At the r2SCAN+rVV10 level, Zr(NMe2)4 adsorbed on hydroxylated α-Al2O3(0001), with 15.3 bridging OH per nm² (not dissociated, surface concentration 0.73E14 cm-2) (remark: not checked against measurements) shows an E_slab+ads − E_slab − E_ads,free of -1.51 eV. According to DFT (r2SCAN), wurtzite AlN co-doped with Zn (4.17% of cation sites) and Ta (2.08% of cation sites) (zero stress, single Al45Zn2TaN48 SQS, monodomain state) (remark: not checked against measurements) has a piezoelectric stress constant e33 of 1.50 C/m², a piezoelectric stress constant e31 of -0.57 C/m², a piezoelectric stress constant e15 of -0.30 C/m² and a piezoelectric stress constant e31,f of a clamped thin film of -1.02 C/m². At the DFT-LDA level, wurtzite Al0.75Sc0.25N with O on 6.25% of the anion sites and compensating vacancies on 2.08% of the cation sites ((0001) film at -2% biaxial strain, one quasi-random Al35Sc12N45O3 cell, single domain) (remark: the same calculation in r2SCAN+rVV10 missed its lab check) shows an effective thin-film piezoelectric coefficient d33,f (substrate-clamped, along the surface normal) of 6.04 pm/V. At the B3LYP-D4/C-PCM level, the second transition state in the aqueous cleavage of the Si-N bond of Si(NHSiH3)2(NH2)-NHSiH3 (a cluster model of silicon nitride) by acid hydrolysis with H3O⁺ (3 further explicit waters, etchant at 1 mol/L, associative path; at this point: H transfer) shows an interatomic distance r(Si-N) for the bond to the departing group of 1.758 Å and an absolute value of the imaginary frequency of 486 1/cm. At the rev-vdW-DF2 level, HCHO on unpassivated, bare Mo(110) (not dissociated, surface concentration 0.89E14 cm-2) (remark: the same calculation in r2SCAN+rVV10 missed its lab check) shows an E_slab+ads − E_slab − E_ads,free of -2.40 eV. At the RPBE//r2SCAN+rVV10 level, the reaction Et* + H* → C2H6 (ligand's removal by adsorbed hydrogen; following C2H6 → Et* + H*) on bare Ru(0001) surface (lateral cell area of 1.01 nm²) (remark: not checked against measurements) shows a ΔE to the non-interacting products (reaction energy) of -0.42 eV, a pre-desorption reaction energy (to adsorbed products) of -0.07 eV and an energy of desorption of the gaseous product of -0.35 eV. According to LAK + Landauer transport, the fcc Cu(111) / 2 atomic planes of rock-salt TiN(001) / fcc Cu(111) junction (listed from the bottom up, matched at 5:3:5 surface cells, strained by up to 2.3%, each crystal's close-packed rows turned from the last one's by 14° then 14°, the two leads aligned) (remark: the same calculation in r2SCAN missed its lab check on sharp joins of pure metals; an idealized interface) has an area-specific resistance of 1.28 fΩ m², a 1 − T̄ (T̄ = mean electron transmission probability) of 58.9 % and an area-normalised Landauer conductance, G/A of 0.4591 ×10¹⁵ S/m². According to r2SCAN+rVV10, an epitaxial Au film lattice-matched in plane to single-layer WSe2 (3 atomic layers) has a work function of 4.83 eV, a minimum first-layer–substrate Se distance of 2.59 Å, a Bader charge per atom in the first layer of -0.03 e, a surface-layer spin moment per atom, magnitude, from Hirshfeld analysis of 0.00 Bohr magnetons and a first moment of the top layer's d-projected DOS relative to EF of -3.28 eV. At the HSE06 on r2SCAN geometries level, an In atom (with a share of the trapped electrons; neighbours O at 2.12, 2.14, 2.19, 2.36 and 2.64 Å; nearest metal In at 2.84 Å; 1.74 Å from the defect) at an O vacancy (charge 0; the missing O was bonded to 2 In and 1 Ga; nearest metals In at 1.7 Å, In at 1.7 Å, Ga at 2.6 Å, Ga at 3.1 Å and Ga at 3.3 Å) in a-In-Ga-O (cation ratio In:Ga = 2:1) (remark: such values missed their lab check, which had only other elements; a learned potential made the glass; it may ionize in a larger cell) shows a ¹¹⁵In C_Q of 239 MHz and an EFG asymmetry parameter η of 0.68. According to r2SCAN+rVV10, a C atom (bonded to 2 O and C) of intact adsorbed EtCOOH on amorphous HfO2 bearing 6.7 OH groups per square nanometer (surface coverage 0.84 nm⁻²) (remark: one small patch, and a learned potential made the glass) has a smallest bonded C–O distance of 1.23 Å, a longest C–O bond of 1.31 Å, a d_C-C of 1.50 Å and a vertical offset Δz from the highest non-H atom of the pre-adsorption surface of -1.0 Å. At the DFT (r2SCAN) level, a Zn atom (bonded to 4 O at 1.90 to 2.17 Å) in low-density non-crystalline InGaZnO4 (mass density 4.75 g/cm³) (pristine structure from quench run 2) (remark: such values missed their lab check; a learned potential made the glass) shows a ⁶⁷Zn quadrupole coupling constant (C_Q) of 24.0 MHz and an EFG asymmetry parameter η of 0.51. According to ωB97X-D3(BJ), gaseous ZnMe(OAc) (name: (acetato)(methyl)zinc) has a Zn–C distance (center to ligand) of 1.938 Å, a Zn–O distance (center to ligand) of 2.050 Å, an angle between the Zn–C and Zn–O bonds of 148 deg and an O–Zn–O angle of 64 deg. According to DFT (r2SCAN), polar orthorhombic (Pca21) ZrO2 with Sc on 6.25% of the cation sites and V on 6.25% of the cation sites (fully relaxed (zero stress), one Zr28Sc2V2O64 SQS realization, single ferroelectric domain, Voigt axes 1 ∥ long lattice vector and 3 ∥ P counted from fluorite) (remark: not checked against measurements) has a C11 of 262 GPa, a C22 of 358 GPa, a C33 of 369 GPa, a C23 of 125 GPa, a C13 of 80 GPa and a C12 of 104 GPa. According to RPBE//rev-vdW-DF2, AlCl(ads) → Al(ads) + Cl(ads) on Al3Ta(110) (Al termination) (remark: this method puts whole depositions too far uphill) has a reaction energy for separately adsorbed reactants and products of -0.26 eV. According to hybrid DFT (HSE06), a regular C-C bond with added O near the interface of SiO2 on the polar faces of 4H-SiC (model 4) (d = 1.1 Å into 4H-SiC, interface 1: SiO2/Si-face 4H-SiC(0001)) (remark: one site in one model; the passivant doesn't stay bonded at the defect; the defect moves or rebonds away from this site) has a M_tot (spin) for charge state +2 of 0.00 Bohr magnetons, a d(O–Si), shortest bond of the O atom, q = +2 of 1.779 Å and a q_IAO(O), charge state +2 of -0.80 e. At the PBE0-D3(BJ)/SMD//B3LYP-D4 level, the aqueous cleavage of the Si-N bond of Si(NHSiH3)(OH)2-NHSiH3 (a cluster model of silicon nitride) by HF (3 further explicit waters, etchant at 1 mol/L, associative path) (remark: this method missed its lab check; another path, with a much lower barrier, may be taken instead; ωB97M-V's Si-N barriers are far below those from measured etch rates) shows a largest free energy barrier at 25 °C measured from the reactants or any preceding minimum of 55.5 kJ mol⁻¹ and a log₁₀(k_TST/s⁻¹) per bond (25 °C, [etchant] = 1 M) of 3.1.